the reactant complex of the gas-phase reaction MoCl5 + Si(OCH3)(OSiH3)3 → Mo(CH3O)Cl4 + SiCl(OSiH3)3, doublet; second reactant: a molecular model of a methoxy group; surface modeled: silica by ωB97X-D3(BJ) → S − ΣS(free reactants) at 298 K, 1 bar -221.7 J/(mol K), Hirshfeld charge of the first reactant fragment -0.01 e, α minus β electron population on the first reactant's atoms 0.98